DFT results

Task: estimate the harmonic transition-state theory on RPBE//rev-vdW-DF2 result for the reaction Ru(EtCp)(dmpd)* → Ru(dmpd)* + (EtCp)* on Ru(0001) precovered with 10.1 H per nm² (1.59 nm² cell, dmpd: 2,4-dimethylpentadienyl) (remark: the layer rearranges into a higher form than its reference, and a lower one may exist; the search may have missed a lower arrangement of the layer; DFT didn't follow the whole path; the saddle is mainly another motion than the bond's breaking; may be too fast, as any rise to the separated fragments isn't counted; the reactant is unbound in this method, so this means little).
Answer: log₁₀ of the forward rate constant k_f (s⁻¹) at 200 °C -8.0, log₁₀ of the forward rate constant k_f (s⁻¹) at 300 °C -4.3 and log₁₀ of the forward rate constant k_f (s⁻¹) at 400 °C -1.8

Q: What does DFT (LDA) give for wurtzite Al0.75Sc0.25N with B on 4.17% of the cation sites (stress-free, one quasi-random Al34Sc12B2N48 cell, uniform polarization reversal through the layered hexagonal structure) (remark: the same calculation in r2SCAN+rVV10 missed its lab check; real films switch at far lower fields)?
A: The intrinsic coercive field for forward switching, from the steepest slope of the energy path is 13.3 MV/cm and the backward-switching intrinsic E_c, from the steepest gradient of the energy–polarization path is 13.0 MV/cm.

Task: estimate the DFT-r2SCAN result for an isolated 1.79 nm thick (100) slab of NiSi2 (space group Fm-3m) (thickness 13 atomic layers, two Si-terminated surfaces, T = 300 K, I ∥ [011], resolved by atomic-sphere weights).
Answer: ballistic conductance projected onto layer 7 from the top (Si), normalised to the total 3.6 %

Q: What does r²SCAN+rVV10//rev-vdW-DF2 give for CoH(PF3)4 adsorbed on Si-terminated CoSi2(111) (remark: the same calculation in rev-vdW-DF2 missed its lab check on binding energies)?
A: The ΔG of adsorption at 200 °C and a pressure of 10 Pa, harmonic adsorbate model is 0.76 eV, the ΔG of adsorption at 300 °C and a pressure of 10 Pa, harmonic adsorbate model is 1.04 eV and the ΔG of adsorption at 400 °C and a pressure of 10 Pa, harmonic adsorbate model is 1.31 eV.

Q: What does r²SCAN+rVV10 give for the reaction OH* + triazole → C2H2N3* + H2O (triazole = 1,2,4-triazole) on amorphous SiO2 with 4.1 OH per nm² (1.45 nm² cell) (remark: one patch of a glass that a learned potential made; the slab has a lower form)?
A: The length of the Si-N bond created by the reaction, measured in the product is 1.76 angstrom.

Q: What does PBEsol on HSE06 geometries give for a S-for-O substitution (SO) in c-In2O3 (charge +3, spin 1/2, about C1 symmetry, nucleus: In with 4 O at 2.04 to 2.11 Å and 1 S at 2.51 Å, 2.51 Å from the atom with the most spin) (remark: this charge is never the stable one)?
A: The C_Q(¹¹⁵In) is 466 MHz and the Voronoi spin population of the atom is 0.022 electrons.

Task: estimate the DD-PBE0 on HSE06 geometries result for Si on Hf's site in HfSiO4 (space group I41/amd) (charge +2, spin 1, about C1 symmetry, nucleus: O with 1 Si at 1.72 Å and 1 Hf at 2.38 Å, with the most spin) (remark: a lower, rearranged state exists).
Answer: isotropic part of the ¹⁷O hyperfine tensor -23.9 MHz, ¹⁷O dipolar hyperfine coupling T (A∥ = a_iso + 2T) -65.4 MHz, nuclear quadrupole coupling constant of ¹⁷O -14.4 MHz and Voronoi spin population of the atom 0.883 electrons

Task: estimate the DFT-HSE06 result for a Ni-for-Al substitution (NiAl) in rhombohedral AlF3 (remark: this method missed its lab check on levels).
Answer: zero-phonon line for electron capture in charge state 0 6.93 eV, lattice reorganization energy λ (e⁻ capture, initial q = 0) 1.41 eV, mean energy of the phonons coupled to electron capture by a center of charge 0 87 meV, lower bound on the Huang–Rhys factor S for electron capture in charge state 0 16.2, classical electron capture barrier for charge state 0 5.41 eV and free-to-bound emission peak (radiative electron capture, initial q = 0) 5.52 eV

Task: estimate the r²SCAN+rVV10 result for (bis(trimethylsilyl)amido)diethylindium adsorbed on bare Cu(111) (non-dissociative adsorption, θ = 0.67 nm⁻²).
Answer: total Bader charge summed over the adsorbate atoms, net of nuclear charge -0.21 e and ΔWF on adsorption -0.65 eV

Task: estimate the RPBE result for the Σ5 (430)/(100)[001] asymmetric tilt grain boundary in CsCl-type RuAl (remark: not checked against measurements; may depend on the cell's size).
Answer: work of separation, W_sep 3.07 J/m2

Task: estimate the DFT-HSE06 result for a Mg-for-Sn substitution (MgSn) in rutile SnO2 (space group P42/mnm) (charge 0, spin 1, about C2v symmetry, nucleus: Sn with 6 O at 2.05 to 2.08 Å, 4.82 Å from the atom with the most spin, mean of 4 alike).
Answer: Voronoi spin population of the atom 0.000 electrons

Task: estimate the PBEsol on r²SCAN geometries result for a single Ru interstitial in a-C:H with 36% H content (-1 charge state, Fermi level at the middle of the gap, averaged over supercells using the most stable site in each) (remark: not checked against measurements; the glass is a bond-switching model; the glass settled further in some cells).
Answer: solution energy relative to bulk Ru 3.46 eV and E_sol (ref. free Ru atom) -4.30 eV

Task: estimate the DFT-r2SCAN result for a defect pair of the Ti vacancy and a H interstitial defect (V_Ti–H_i) in antiferrodistortive TiSrO3 (charge state -3) (remark: such values missed their lab check, which had only other elements).
Answer: initial-state ΔE_B(Ti 2p) w.r.t. perfect crystal (one atom at r = 3.9 Å from defect center, higher-valued of 2 site types at this r) -0.58 eV and initial-state Ti 2p core-level binding energy shift relative to the pristine crystal for an atom 4.4 Å from the defect center -0.62 eV

Task: estimate the r²SCAN+rVV10 result for a surface N atom (bonded to 2 H and Si, and to Mg of the adsorbate; 0.8 Å below the adsorbate-free surface's top heavy atom; one of 2 alike) beside intact adsorbed MgCp2 on amorphous Si3N4 slab terminated by NH2 (4.3 nm⁻²) and NH (4.3 nm⁻²) (coverage 0.86 × 10¹⁴ cm⁻²) (remark: one small patch, and a learned potential made the glass; the surface is metastable, as it has a lower form; partly dissociated, with a bond stretched by over 18%).
Answer: bond length d(N-H) 1.02 angstrom, bond length d(N-Si) 1.78 angstrom and surface–adsorbate N–Mg bond length 2.18 angstrom

Q: What does optB88-vdW//rev-vdW-DF2 give for the surface reaction Al(CH3)BrCl(a) → AlBrCl(a) + CH3(a) over Al-terminated TiAl(110) (γ phase) (remark: the same calculation in rev-vdW-DF2 missed its lab check)?
A: The forward barrier E_a,fwd, referenced to the adsorbed reactant is 0.36 eV and the transition-state energy relative to the gas-phase reactant is -1.40 eV.

Task: estimate the scalar-relativistic MP2 result for an isolated pair of neutral N and Ne atoms (lowest electronic state found, relative to the separate atoms) (remark: not checked against measurements).
Answer: V(r = 1.3 Å) 6.322 eV, V(r = 1.4 Å) 5.245 eV, V(r = 1.5 Å) 4.238 eV, V(r = 1.6 Å) 2.920 eV, V(r = 1.8 Å) 1.363 eV and V(r = 2 Å) 0.621 eV

Task: estimate the r²SCAN+rVV10 result for La in place of Hf at the 180° domain wall on (010) in polar orthorhombic (Pca21) Hf0.5Zr0.5O2 (with the tetragonal pattern kept and the polar layers in register, cations ordered in planes that alternate along c, at +1% biaxial strain across the polar axis, charge -1, defect at (0, 0, 0) of the non-polar parent's cell, one defect per 53 Å² of wall, wall moving with oxygen staying in its cation tetrahedron) (remark: not checked against measurements; uncorrected for its images' field, which can attract the wall).
Answer: E_a for the wall step through the defect, easier direction 0.092 eV, E_a for the wall step through the defect, harder direction 0.351 eV, overall energy barrier for the domain wall to pass the defect, easier direction 0.352 eV and highest overall energy barrier for domain-wall motion past the defect in the harder direction 0.430 eV

Task: estimate the r²SCAN + T-matrix and Boltzmann transport result for Ce on Al's site in wurtzite AlN (space group P63mc) (charge +1, no free-carrier scattering, 1e20 defects/cm³) (remark: this method missed its lab check on dopants that give free carriers; the defect's scattering is probably a little low).
Answer: mean phonon-defect scattering rate at 2 THz (force-constant perturbation only) 2.2 ns⁻¹, mean phonon-defect scattering rate at 3 THz (force-constant perturbation only) 19 ns⁻¹, mean phonon-defect scattering rate at 4 THz (force-constant perturbation only) 170 ns⁻¹, mean phonon-defect scattering rate at 6 THz (force-constant perturbation only) 170 ns⁻¹, mean phonon-defect scattering rate at 8 THz (force-constant perturbation only) 100 ns⁻¹ and mean phonon-defect scattering rate at 12 THz (force-constant perturbation only) 47 ns⁻¹

Task: estimate the optB86b-vdW result for an R-type WS2 homobilayer switching from AbA BcB to AbA CaC stacking by interlayer sliding (out-of-plane pressure of 0.5 GPa, stacking labeled bottom to top, anions in uppercase) (remark: not checked against measurements; sensitive to the choice of valence shells).
Answer: shear DW energy (FK model) 1.062 eV/nm, line energy of a tensile domain wall in the Frenkel-Kontorova model 1.688 eV/nm and tensile soliton width (Frenkel-Kontorova model) 6.26 nm

Q: What does DFT-r2SCAN give for a Ru interstitial defect (Ru_i) in monoclinic HfO2 (space group P21/c) (charge state 0) (remark: such values missed their lab check, which had only other elements; the frozen core may make Hf's shifts 10 to 20% too large)?
A: The initial-state Hf 4f core-level binding energy shift relative to the pristine crystal for an atom 4.8 Å from the defect center is -0.18 eV.

Task: estimate the DFT-r2SCAN result for a Ga atom (bonded to 5 O; 3.56 Å from the defect) at interstitial H (charge -1; as a hydroxyl; nearest metals Ga at 2.4 Å, Ga at 2.7 Å, Ga at 3.6 Å, Ga at 3.7 Å and Ga at 3.7 Å) in Ga2O3 with an amorphous structure (remark: such values missed their lab check; a learned potential made the glass; metals trap two of the electrons, and in HSE06 such forms are almost never as stable as charge +1).
Answer: C_Q(⁷¹Ga) -9.7 MHz and η (EFG) 0.84

Task: estimate the HSE06 on r²SCAN geometries result for a Zn atom (neighbours O at 1.89, 1.92, 1.95 and 2.09 Å; nearest metal Ga at 2.91 Å; 2.39 Å from the defect) at interstitial H (charge +1; as a hydroxyl; nearest metals Zn at 2.4 Å, Zn at 2.6 Å, In at 2.7 Å, In at 2.7 Å and In at 2.8 Å) in amorphous In-Ga-Zn oxide (In:Ga:Zn = 2:2:1) (remark: such values missed their lab check; a learned potential made the glass).
Answer: ⁶⁷Zn quadrupolar coupling constant C_Q 26.3 MHz and η (EFG) 0.32

Q: What does r²SCAN-D4//ωB97X-D3(BJ) give for gaseous Ni(CO)(N2) (name: carbonyl(dinitrogen)nickel) (remark: not checked against measurements; the double hybrid and the other functionals disagree)?
A: The vertical ionization energy is 8.07 eV, the adiabatic ionisation energy is 8.08 eV, the vertical EA is 0.50 eV, the AEA is 0.77 eV and the anion vertical detachment energy is 0.82 eV.

Q: What does r²SCAN-D4//ωB97X-D3(BJ) give for the N2H⁺ + N + 2e⁻ channel in electron ionization of gaseous HN3 (parent molecule: hydrazoic acid)?
A: The thermodynamic threshold (T = 0 K) is 13.06 eV.

Task: estimate the r²SCAN ΔSCF on r²SCAN+rVV10 geometries result for a surface Zr atom (bonded to 6 O, and to F of the adsorbate; 1.3 Å below the adsorbate-free surface's top heavy atom; one of 2 alike) beside reacted SiF4 (split into F3Si (on O and Zr) and F (on Zr)) on bare monoclinic-phase ZrO2 (-111) substrate (coverage 0.75 × 10¹⁴ cm⁻²) (remark: its lab check passed, but had no case like this; other products may be lower; less sure for a transition metal in a compound).
Answer: zirconium 3d5/2 core-electron binding energy shift (ΔCEBE) from the same level in the substrate 0.13 eV, initial-state component of the Zr 3d5/2 binding energy shift with respect to the substrate line -0.01 eV and relaxation contribution to the Zr 3d5/2 chemical shift with respect to the substrate peak 0.14 eV

Task: estimate the DFT-r2SCAN result for tetragonal P42/nmc HfO2 co-doped with Nb on 12.5% of cation sites and N on 6.25% of anion sites (fully relaxed Hf28Nb4O60N4 supercell, one special quasi-random structure) (remark: the same calculation in r2SCAN+rVV10 missed its lab check; the tetragonal cell is distorted, and is tetragonal only on average).
Answer: mean static dielectric constant at fixed strain 44.2, lowest principal static dielectric constant at constant strain 18.5, intermediate principal static dielectric constant at constant strain 52.6 and highest principal static relative permittivity at constant strain 61.3

Q: What does HSE06 on r²SCAN geometries give for a Zn atom (bonded to 4 O at 1.97 to 2.03 Å) in amorphous mixed oxide of indium, gallium and zinc in the atomic proportions 1:3:2 (melt-quench model no. 7, without defects) (remark: such values missed their lab check; a learned potential made the glass)?
A: The ⁶⁷Zn quadrupolar coupling constant C_Q is 43.3 MHz.

Task: estimate the harmonic transition-state theory on r²SCAN+rVV10//rev-vdW-DF2 result for the surface reaction H2O(ads) + Cl(ads) → HCl(ads) + OH(ads) on Si-terminated hexagonal MoSi2(10-11) (remark: the same calculation in rev-vdW-DF2 missed its lab check on barriers).
Answer: 200 °C forward rate constant per site at unit coverages, log10(k/s⁻¹) 7.9, 300 °C forward rate constant per site at unit coverages, log10(k/s⁻¹) 8.7, 400 °C forward rate constant per site at unit coverages, log10(k/s⁻¹) 9.2 and base-10 logarithm of the per-site reverse rate constant in s⁻¹ at 300 °C and unit coverages 10.2

Q: What does LAK on r²SCAN geometries give for an O atom (bonded to 2 In and 1 Ga; 2.47 Å from the defect) at interstitial H (charge -1; as a hydroxyl; nearest metals Ga at 2.4 Å, Zn at 2.6 Å, In at 2.8 Å, Zn at 3.3 Å and Zn at 3.4 Å) in amorphous InGaZnO4 of low density (4.75 g/cm³) (remark: such values missed their lab check; a learned potential made the glass; metals trap two of the electrons, and in HSE06 such forms are almost never as stable as charge +1; includes a lasting rearrangement of the glass)?
A: The nuclear quadrupole coupling constant C_Q of ¹⁷O is 3.96 MHz.

Task: estimate the DD-PBE0 result for the +2 charge state of the peroxide created when holes self-trap in amorphous 2:3:1 In-Ga-Zn oxide (on atoms within a few Å of an O site at the top of the valence band, originally bonded to Ga at 1.89 Å, Zn at 2.12 Å, In at 2.24 Å, In at 2.33 Å) (remark: a learned potential made the glass; not checked against measurements, and a related check on crystals missed; one site in one model).
Answer: (2+/0) level's depth below the conduction band minimum 2.48 eV and (2+/0) level relative to the valence band maximum 1.26 eV

Task: estimate the HSE06-D3(BJ)//r²SCAN+rVV10 with a CCSD(T) cluster correction result for the reaction Si3H8(g) → SiH(SiH3)2* + H* (dissociative adsorption) at the two atoms of the upper terrace's last dimer (bare Si and bare Si) on otherwise H-terminated Si(001)-(2×1) with rebonded SB steps (lateral cell area of 4.73 nm²) (remark: not checked against measurements).
Answer: adsorption energy before reaction, E(adsorbed) − E(separated) -0.47 eV and E_rxn (product vs. separated reactants) -2.54 eV

Task: estimate the CCSD(T)//ωB97X-D3(BJ) result for gaseous InF(OH)2 (name: fluorodihydroxoindium) (remark: not checked against measurements).
Answer: vertical ionization energy 11.89 eV, adiabatic ionisation energy 10.79 eV, vertical EA 0.70 eV, AEA 1.63 eV and anion vertical detachment energy 2.83 eV